Computed values

Calculations on NiTi3Sn2(PO4)6 (space group R3, no. 146) with r²SCAN+U yield an electrons per atom (filled shells, Sn 5p) of 0.9, a band centre from the valence band top (filled shells, Sn 5p) of -2.91 eV, an electrons per atom (filled shells, P 3p) of 1.0, a band centre from the valence band top (filled shells, P 3p) of -5.37 eV, an electrons per atom (filled shells, O 2p) of 5.0 and a band centre from the valence band top (filled shells, O 2p) of -3.15 eV. With r²SCAN+rVV10, we obtain for C28H30MnN4O8 (space group P-1, no. 2) an electrons per atom (filled shells, C 2p) of 2.6, a band centre from the valence band top (filled shells, C 2p) of -6.37 eV, an electrons per atom (filled shells, O 2p) of 4.8 and a band centre from the valence band top (filled shells, O 2p) of -5.04 eV. Calculations on CuScW2O8 (space group P-1, no. 2) with DFT-r2SCAN yield an electrons per atom (filled shells, Cu 3d) of 9.6, a band centre from the valence band top (filled shells, Cu 3d) of -0.90 eV, an electrons per atom (filled shells, Sc 3d) of 1.1, a band centre from the valence band top (filled shells, Sc 3d) of -5.51 eV, an electrons per atom (filled shells, W 5d) of 3.1 and a band centre from the valence band top (filled shells, W 5d) of -6.60 eV. With r²SCAN+rVV10, we obtain for Cs5PdAs2 (space group P63/mmc) an electrons per atom (filled shells, As 4p) of 4.5 and a band centre from the Fermi level (filled shells, As 4p) of -1.24 eV. Calculations on ordered LaGe0.25Si0.75 (space group Pmm2, no. 25) with DFT-r2SCAN yield an electrons per atom (filled shells, La 5d) of 2.2, a band centre from the Fermi level (filled shells, La 5d) of -1.95 eV, an electrons per atom (filled shells, La 4f) of 0.1, a band centre from the Fermi level (filled shells, La 4f) of -1.70 eV, an electrons per atom (filled shells, Ge 4s) of 1.3 and a band centre from the Fermi level (filled shells, Ge 4s) of -8.67 eV. With r²SCAN+rVV10, we obtain for PuF5 (space group I4/m, no. 87) an electrons per atom (filled shells, Pu 6d) of 1.2, a band centre from the valence band top (filled shells, Pu 6d) of -3.86 eV, an electrons per atom (filled shells, Pu 5f) of 4.5, a band centre from the valence band top (filled shells, Pu 5f) of -1.48 eV, an electrons per atom (filled shells, F 2p) of 5.3 and a band centre from the valence band top (filled shells, F 2p) of -2.96 eV. With r²SCAN+rVV10, we obtain for AcHI (space group R-3m, no. 166) an electrons per atom (filled shells, Ac 6d) of 2.0, an electrons per atom (filled shells, Ac 5f) of 0.3, a band centre from the Fermi level (filled shells, Ac 5f) of -4.15 eV, an electrons per atom (filled shells, H 1s) of 1.1, a band centre from the Fermi level (filled shells, H 1s) of -5.38 eV and an electrons per atom (filled shells, I 5p) of 5.1. With DFT-r2SCAN, we obtain for ThRu2SiC (space group Cmcm, no. 63) an electrons per atom (filled shells, Th 6d) of 2.6, an electrons per atom (filled shells, Th 5f) of 0.6, a band centre from the Fermi level (filled shells, Th 5f) of -2.30 eV, an electrons per atom (filled shells, Ru 4d) of 7.2, a band centre from the Fermi level (filled shells, Ru 4d) of -3.01 eV and an electrons per atom (filled shells, Si 3p) of 2.7. Calculations on C18H20N6O6 (space group P-1, no. 2) with r²SCAN+rVV10 yield an electrons per atom (filled shells, C 2p) of 2.8, a band centre from the valence band top (filled shells, C 2p) of -4.99 eV, an electrons per atom (filled shells, H 1s) of 0.6, a band centre from the valence band top (filled shells, H 1s) of -6.13 eV, an electrons per atom (filled shells, O 2p) of 4.5 and a band centre from the valence band top (filled shells, O 2p) of -3.19 eV. With DFT-r2SCAN, we obtain for V4W4Mo3 (space group C2/m, no. 12) an electrons per atom (filled shells, V 3d) of 3.9, a band centre from the Fermi level (filled shells, V 3d) of -1.58 eV, an electrons per atom (filled shells, W 5d) of 5.0, a band centre from the Fermi level (filled shells, W 5d) of -2.58 eV, an electrons per atom (filled shells, Mo 4d) of 5.3 and a band centre from the Fermi level (filled shells, Mo 4d) of -2.51 eV. Calculations on Rb4LiNp3O12 (space group I4/mmm) with r²SCAN+U yield an electrons per atom (filled shells, O 2p) of 4.6 and a band centre from the valence band top (filled shells, O 2p) of -1.95 eV. With r²SCAN+rVV10, we obtain for Pt5RhSe12 (space group C2/m, no. 12) an electrons per atom (filled shells, Pt 5d) of 8.4, a band centre from the Fermi level (filled shells, Pt 5d) of -4.08 eV, an electrons per atom (filled shells, Rh 4d) of 7.9, a band centre from the Fermi level (filled shells, Rh 4d) of -2.45 eV, an electrons per atom (filled shells, Se 4p) of 4.3 and a band centre from the Fermi level (filled shells, Se 4p) of -3.51 eV. With DFT-r2SCAN, we obtain for Sc3Ga2Al4 (space group C2/m, no. 12) an electrons per atom (filled shells, Al 3p) of 2.3 and a band centre from the Fermi level (filled shells, Al 3p) of -3.38 eV. Calculations on La2Pt8Sn (space group Amm2, no. 38) with DFT-r2SCAN yield an electrons per atom (filled shells, La 5d) of 1.9, a band centre from the Fermi level (filled shells, La 5d) of -3.20 eV, an electrons per atom (filled shells, La 4f) of 0.2, a band centre from the Fermi level (filled shells, La 4f) of -2.20 eV, an electrons per atom (filled shells, Pt 5d) of 9.0 and a band centre from the Fermi level (filled shells, Pt 5d) of -3.25 eV. Calculations on Sc6RhSn2 (space group P-62m, no. 189) with DFT-r2SCAN yield an electrons per atom (filled shells, Sc 3d) of 1.8, a band centre from the Fermi level (filled shells, Sc 3d) of -1.54 eV, an electrons per atom (filled shells, Rh 4d) of 8.4, a band centre from the Fermi level (filled shells, Rh 4d) of -2.88 eV, an electrons per atom (filled shells, Sn 5s) of 1.4 and a band centre from the Fermi level (filled shells, Sn 5s) of -7.79 eV. Calculations on RbIr(PO4)2 (space group R-3, no. 148) with DFT-r2SCAN yield an electrons per atom (filled shells, Rb 4p) of 6.0, a band centre from the Fermi level (filled shells, Rb 4p) of -8.62 eV, an electrons per atom (filled shells, Ir 5d) of 6.4, a band centre from the Fermi level (filled shells, Ir 5d) of -4.22 eV, an electrons per atom (filled shells, P 3p) of 1.1 and a band centre from the Fermi level (filled shells, P 3p) of -5.90 eV.